Computed values

r2SCAN predicts that a (100) slab of CoCu4Al5 [#12] (film 20.0 angstroms in thickness) has a near-Fermi-level density of states (DOS, window half-width ≈ 0.2 eV) of 0.374 states/eV per atom.
HSE06 gives PdAu6In2 [C2/m] a near-Fermi-level density of states (DOS, window half-width ≈ 0.2 eV) of 0.241 states/eV per atom.
LDA predicts that a (100) surface slab of HfZrMo (~8 Å thick) has a near-Fermi-level density of states (DOS, window half-width ≈ 0.2 eV) of 1.310 states/eV per atom.
BLYP gives a (110) slab of WRu2Al [#225] (film 10.7 angstroms in thickness) a near-Fermi-level density of states (DOS, window half-width ≈ 0.2 eV) of 0.603 states/eV per atom.
r2SCAN+SOC predicts that a (100) slab of PdAuSn6Sb2 [#5] (film 11.6 angstroms in thickness) has a near-Fermi-level density of states (DOS, window half-width ≈ 0.2 eV) of 0.385 states/eV per atom.
r2SCAN gives Pt5Ag4 [I4/mmm] a near-Fermi-level density of states (DOS, window half-width ≈ 0.2 eV) of 0.527 states/eV per atom.
HSE06 predicts that a (0001) slab of Ta3Mo4 [#166] (film 13.0 angstroms in thickness) has a near-Fermi-level density of states (DOS, window half-width ≈ 0.2 eV) of 0.574 states/eV per atom.
optB88-vdW gives a (010) film of VMo3 (about 9 Å thick ({110} on the underlying cubic axes)) (remark: doubtful) a near-Fermi-level density of states (DOS, window half-width ≈ 0.2 eV) of 0.762 states/eV per atom.
LDA gives Sc3Cu [#71] a near-Fermi-level density of states (DOS, window half-width ≈ 0.2 eV) of 1.262 states/eV per atom and an average electron speed at the Fermi level of 2.002 10⁵ m/s.
HSE06 predicts that the (100) surface of ZrCo2P2 [I4/mmm] (3.7 Å film) has a near-Fermi-level density of states (DOS, window half-width ≈ 0.2 eV) of 0.326 states/eV per atom, a spin polarization near the Fermi level of 21.05 % and a maximum spin magnetic moment on a single atom of 1.636 Bohr magnetons.
LDA gives a (100) slab of TiNiCu2 [#129] (film 9.2 angstroms in thickness) a near-Fermi-level density of states (DOS, window half-width ≈ 0.2 eV) of 0.785 states/eV per atom.
HSE06 predicts that a (11-20) slab of Ta2AlC [#160] (film 7.7 angstroms in thickness) has a near-Fermi-level density of states (DOS, window half-width ≈ 0.2 eV) of 0.367 states/eV per atom.
HSE06 gives a (110) slab of Ta5Ru [#123] (film 11.3 angstroms in thickness) a near-Fermi-level density of states (DOS, window half-width ≈ 0.2 eV) of 0.613 states/eV per atom.
BEEF-vdW gives a (001) surface slab of Ag4Cu (~11 Å thick ({103} of the parent tetragonal lattice), outermost Ag replaced by Pd) a near-Fermi-level density of states (DOS, window half-width ≈ 0.2 eV) of 0.343 states/eV per atom.
r2SCAN predicts that a (0001) surface slab of Ti6Bi2N (thickness ≈ 14 Å, indices referred to the ordered cell, Sc substituted for the outermost Bi) (remark: doubtful: the cell isn't fully relaxed) has a near-Fermi-level density of states (DOS, window half-width ≈ 0.2 eV) of 1.056 states/eV per atom, a spin polarization near the Fermi level of 12.01 % and a maximum spin magnetic moment on a single atom of 0.693 Bohr magnetons.
r2SCAN+D3(BJ)-ATM gives a (100) slab of VW [#65] (film 4.6 angstroms in thickness) a near-Fermi-level density of states (DOS, window half-width ≈ 0.2 eV) of 1.737 states/eV per atom.
PBEsol gives the (11-20) surface of Cr2AlC [R3m] (7.0 Å film) a near-Fermi-level density of states (DOS, window half-width ≈ 0.2 eV) of 0.831 states/eV per atom, a spin polarization near the Fermi level of 22.82 % and a maximum spin magnetic moment on a single atom of 1.885 Bohr magnetons.
HSE06 gives a (110) slab of Hf3Zr2N4 [#12] (film 6.0 angstroms in thickness) a near-Fermi-level density of states (DOS, window half-width ≈ 0.2 eV) of 0.364 states/eV per atom.
LDA predicts that a (001) slab of CoPt2 [#63] (film 7.6 angstroms in thickness) has a near-Fermi-level density of states (DOS, window half-width ≈ 0.2 eV) of 1.494 states/eV per atom, a spin polarization near the Fermi level of -47.61 % and a maximum spin magnetic moment on a single atom of 1.942 Bohr magnetons.
HSE12s+SOC gives a (110) slab of PtGaGe [#216] (film 6.3 angstroms in thickness) (remark: doubtful) a near-Fermi-level density of states (DOS, window half-width ≈ 0.2 eV) of 0.327 states/eV per atom.
optB88-vdW gives the (110) surface of Rh4CuAl5 [P4/mmm] (8.4 Å film) a near-Fermi-level density of states (DOS, window half-width ≈ 0.2 eV) of 0.435 states/eV per atom.
MVS predicts that iron tetranitride [#2] has a near-Fermi-level density of states (DOS, window half-width ≈ 0.2 eV) of 0.267 states/eV per atom and a maximum spin magnetic moment on a single atom of 0.002 Bohr magnetons.
PBEsol gives a (100) slab of YPt3P [#107] (film 4.0 angstroms in thickness) a near-Fermi-level density of states (DOS, window half-width ≈ 0.2 eV) of 0.469 states/eV per atom.
HSE06 gives a (010) surface slab of PtNi2 (approximately 11 Å thick, with Co on the outermost Ni sites) a near-Fermi-level density of states (DOS, window half-width ≈ 0.2 eV) of 0.277 states/eV per atom, a spin polarization near the Fermi level of -43.01 % and a maximum spin magnetic moment on a single atom of 2.267 Bohr magnetons.
HSE06 predicts that a (100) slab of BaNiGe [#62] (film 8.8 angstroms in thickness) has a near-Fermi-level density of states (DOS, window half-width ≈ 0.2 eV) of 0.598 states/eV per atom.
HSE03 gives a (110) surface slab of HgTl (~11 Å thick) (remark: doubtful) a near-Fermi-level density of states (DOS, window half-width ≈ 0.2 eV) of 0.426 states/eV per atom.
HSE06 gives Ca2ScO3 [#71] a near-Fermi-level density of states (DOS, window half-width ≈ 0.2 eV) of 0.229 states/eV per atom.
HSE06 gives the (11-20) surface of CoNi3Cu2 [P3m1] (7.4 Å film) a near-Fermi-level density of states (DOS, window half-width ≈ 0.2 eV) of 0.263 states/eV per atom, a spin polarization near the Fermi level of 5.09 % and a maximum spin magnetic moment on a single atom of 2.254 Bohr magnetons.
HSE06 gives La3Ru2Cu4 [#12] a near-Fermi-level density of states (DOS, window half-width ≈ 0.2 eV) of 0.441 states/eV per atom.
r2SCAN gives the (100) surface of YRuSi [P4/nmm] (10.4 Å film) a near-Fermi-level density of states (DOS, window half-width ≈ 0.2 eV) of 0.817 states/eV per atom.
PBEsol+SOC gives a (100) slab of CaPdMnGe2 [#119] (film 4.1 angstroms in thickness) a near-Fermi-level density of states (DOS, window half-width ≈ 0.2 eV) of 0.616 states/eV per atom, a maximum spin magnetic moment on a single atom of 3.792 Bohr magnetons and a largest single-atom μ_orb (magnitude) of 0.010 Bohr magnetons.
r2SCAN gives Mg4Au2Sn [#166] a near-Fermi-level density of states (DOS, window half-width ≈ 0.2 eV) of 0.312 states/eV per atom.